Calculated properties

According to DFT-PBEsol, rhombohedral WCo3 (R-3m, rhombohedral) has a formation energy of -0.13 eV/atom.